| compound | case | method | remark | La solution energy with hexagonal La₂O₃ as reactant and monoclinic ZrO₂ as product [eV per La] |
|---|---|---|---|---|
| isolated slab with 6 metal-atom layers built from bulk ferroelectric Pca21 ZrO₂ in the (001) orientation | polar axis c, 1×2 cell, with 2 × (OH⁻ added on the positive face and H⁺ added on the negative face), doped with 2 La for Zr and 1 O vacancy per 53 Å² cell, dopants in the outermost cation layer at the polarization's positive face | r²SCAN on r²SCAN+rVV10 geometries | not checked against measurements | -0.741 |